Simulation summary

[HSE06 ΔSCF on r2SCAN+rVV10 geometries] hydroxylated (0001)-oriented α-Al2O3 slab with 5.1 singly coordinated and 5.1 bridging OH groups per nm², C atom (bonded to 3 H and O) of intact adsorbed MeOH, surface concentration Γ = 0.73 nm⁻² (remark: a bond of the surface opens): BE(C 1s) relative to E_vac of the surface prior to adsorption (single-line experimental calibration) = 293.12 eV
[HSE06 on r2SCAN geometries] amorphous InGaO_x (In/Ga = 1/5), Ga atom (neighbours O at 1.85, 1.85 and 1.87 Å; H at 1.54 Å; nearest metal Ga at 3.04 Å; 1.54 Å from the defect) at an O vacancy holding one H (charge -1; as H on metal; the missing O was bonded to 1 In and 2 Ga; nearest metals Ga at 1.6 Å, Ga at 2.0 Å, In at 2.2 Å, Ga at 3.3 Å and Ga at 3.3 Å) (remark: such values missed their lab check; a learned potential made the glass; metals trap two of the electrons, and in HSE06 such forms are almost never as stable as charge +1): ⁷¹Ga C_Q = -22.2 MHz, electric field gradient asymmetry parameter = 0.41
[r2SCAN with a full core hole] amorphous Ga-Zn oxide (Ga:Zn = 1:1), O atom (neighbours Ga at 1.89 Å (which has 4 O), Ga at 1.90 Å (4 O), Ga at 1.99 Å (4 O), Zn at 2.48 Å (4 O); 2.62 Å from the defect) at an O vacancy (charge +2; the missing O was bonded to 1 Ga and 3 Zn; nearest metals Ga at 2.2 Å, Zn at 2.7 Å, Zn at 2.8 Å, Zn at 2.8 Å and Zn at 3.1 Å), 1 eV broadening, energy scale calibrated to ZnO's measured peak (remark: such values missed their lab check; a learned potential made the glass; includes a lasting rearrangement of the glass): O K-edge absorption onset at a cross section of 0.25 Mb = 533.24 eV, centroid energy of the O K-edge absorption spectrum between 528 and 548 eV = 538.28 eV, X-ray energy at which the O K-edge absorption has its only peak = 534.8 eV
[ωB97M-V//r2SCAN+rVV10] hydroxylated wurtzite ZnO(0001), with 5.6 bridging OH per nm², reaction OH* + MeOH → OMe* + H2O (surface group's replacement), 1.08 nm² cell (remark: not checked against measurements; a barrierless path may exist; the polar slab has an unscreened field; the product isn't quite the equation's; the saddle may be that of another motion): activation energy from the adsorbed state = 0.05 eV, TS energy vs. separated reactants = -0.89 eV, activation energy of the reverse reaction starting from the adsorbed products = 0.23 eV, effective energy barrier including the desorption step (largest climb from any state to any later state) = 1.27 eV
[r²SCAN] Pt at the coincidence interface between Ru(0001) and β-Si3N4(0001), most stable site, solute coverage 1 atom per 1.58 nm², 25:3 coincidence cell, 30° rotation, Si3N4 strained 2.6% and 2.6% (remark: an idealized interface, with no sites tried inside the Si3N4): shortest Pt-Si distance from the solute = 2.24 Å, shortest Pt-Ru distance from the solute = 2.60 Å, shortest Pt-N distance from the solute = 3.03 Å, Bader charge of the platinum solute = -1.10 e, platinum solute atomic volume from Voronoi analysis = 13.9 Å3
[PBEsol on rescaled r2SCAN geometries] WSi2 (I4/mmm), Cl trapped at a vacancy of W (remark: not checked against measurements): base-10 logarithm of the number of vacancies per host atom needed to bind half of the chlorine atoms at 100 °C = -78.2, base-10 logarithm of the number of vacancies per host atom needed to bind half of the chlorine atoms at 400 °C = -43.6, base-10 logarithm of the number of vacancies per host atom needed to bind half of the chlorine atoms at 800 °C = -27.5
[r²SCAN] a-In–Ga–Zn–O with cation ratio In:Ga:Zn = 2:3:1, O atom (bonded to 1 In and 2 Ga; 2.80 Å from the defect) at an O vacancy holding one H (charge +1; as H on metal; the missing O was bonded to 1 In and 2 Ga; nearest metals Ga at 1.8 Å, In at 2.2 Å, Ga at 2.5 Å, Ga at 3.4 Å and Ga at 3.8 Å) (remark: such values missed their lab check; a learned potential made the glass): electric quadrupole coupling constant C_Q of the O-17 nucleus = 4.41 MHz, electric field gradient asymmetry parameter = 0.79
[r2SCAN on HSE06 geometries] monoclinic Ga2O3, substitutional vanadium on the gallium site, charge +1, spin 1/2, on the Ga site with 6 O at a mean 2.00 Å, about Cs symmetry, nucleus: Ga with 6 O at 1.92 to 2.15 Å, 3.15 Å from the atom with the most spin, mean of 2 alike: ⁶⁹Ga quadrupolar coupling constant CQ = 12.1 MHz, spin density integrated over the atom's Voronoi cell = 0.000 electrons
[r²SCAN] Ni3Sn4 (C2/m), Ni3Sn4-type structure, axes b < c < a, β = 105°, in shear on (001) along [010], other stresses relaxed: volume strain εV under 17% applied shear strain = 1.9 %, volume strain εV under 17.5% applied shear strain = 2.0 %, volume strain εV under 17.9% applied shear strain = 2.2 %, volume strain εV under 18.4% applied shear strain = 3.4 %, volume strain εV under 19.2% applied shear strain = 4.0 %, volume strain εV under 21% applied shear strain = 4.3 %
[r²SCAN] InAlP2 (P-4m2), Au on In's site (remark: this charge state isn't settled): shortest Au–P separation, defect charge 0 = 2.46 Å, off-center displacement of Au (charge state 0) = 0.01 Å
[HSE] wurtzite AlN (P63mc), substitutional beryllium on the aluminum site paired with substitutional silicon on the aluminum site, charge +1, spin 1/2, about Cs symmetry, nucleus: Si with 4 N at 1.77 to 1.78 Å, part of the defect, 4.97 Å from the atom with the most spin: spin density integrated over the atom's Voronoi cell = 0.001 electrons, site-projected net spin of p character (PAW sphere) = 0.001 electrons
[PBEsol on r2SCAN geometries] AlSb (F-43m), antimony recoil atom, PKA bonded to 4 Al, 144-atom supercell, T = 0 K, recoil about 3° off [-1-1-1] and 3° from the direction to a bonded neighbor, impact parameter 0.1 Å with the Al atom 2.7 Å ahead, single trajectory at a PKA energy of 10.9 eV (remark: not checked against measurements): trajectory maximum of E_pot − E_pot(perfect crystal) = 7.43 eV
[LC-ωPBE-D3(BJ)/SMD//B3LYP-D4] breaking of the Si-O bond in a cluster model of SiO2, SiF3-OSiH3, on reaction with F⁻ in the aqueous phase, etchant 1 mol dm⁻³, 1 additional explicit solvent water, associative mechanism (remark: this method missed its lab check; with so few waters the separated reactants lie too high, so the etchant seems too reactive): fourth transition-state free energy with respect to infinitely separated reactants (silicon–oxygen bond cleavage, 25 °C) = -25.9 kJ/mol, Gibbs free energy of the product complex relative to the separated reactants at 25 °C = -58.4 kJ/mol
[r2SCAN-D4//ωB97X-D3(BJ)] reaction of Sb(N(CH3)2)3 with AlH3 in the gas phase to give SbH(N(CH3)2)2 and AlH2(N(CH3)2) (remark: not checked against measurements): enthalpy change from reactants to products at 298 K = -87.0 kJ/mol
[r²SCAN] alpha-quartz SiO2, boron interstitial, spin-polarized, total moment 0 μB at charge state +3 and 1 μB at charge state +2 (remark: one charge is never the lowest (negative U); an unsure charge correction; such values missed their lab check): Franck–Condon relaxation energy in charge state +3 after a vertical transition from charge state +2 = 3.38 eV
[BEEF-vdW on rescaled rev-vdW-DF2 geometries] interstitial oxygen impurity just beneath the (10-10) face of ruthenium, weakest-bound of 10 O_ads per cell (14.4 nm⁻²) taken to its lowest-energy O_sub site ≤ 2.15 Å deep, the rest remaining O_ads (remark: the same calculation in rev-vdW-DF2 missed its lab check on pure metals; reference state: metastable, as a structure with a displaced host atom lies lower): ΔE vs. O(ads) = 0.00 eV